First-principles data

## Bi₃S₄(0001) (R3̄m)
r2SCAN+rVV10 results
E_vac − EF: 4.8 eV

## Ti3Si2 (P4/mbm), (211) surface
DFT-r2SCAN results
E_vac − EF: 4.0 eV

## anti-CdI2-type Ta₂C(0001)
r2SCAN+rVV10 results
E_vac − EF: 5.0 eV

## Ta₂Se(0001) (P3̄m1)
optB86b-vdW results
E_vac − EF: 5.2 eV

## ZrZnAl₂(212) (P4/mmm)
r2SCAN+rVV10 results
E_vac − EF: 4.2 eV

## ZrIn₃(116) (I4/mmm)
DFT-r2SCAN results
E_vac − EF: 4.1 eV

## Ca₃Ag₃Ga₈(012) (Immm)
DFT-r2SCAN results
E_vac − EF: 3.8 eV

## antiperovskite Tb₃AlC(310)
DFT-r2SCAN results
E_vac − EF: 3.0 eV

## PdSnSe(210) (P2₁3)
r2SCAN+rVV10 results
E_vac − EF: 5.0 eV

## ScRh3B (Pm-3m), (110) surface
r2SCAN+rVV10 results
E_vac − EF: 4.3 eV

## Nb₆PdPt(211) (Pm3̄)
DFT-r2SCAN results
E_vac − EF: 4.0 eV

## V5GeSi2 (Fmmm), (111) surface
DFT-r2SCAN results
E_vac − EF: 4.2 eV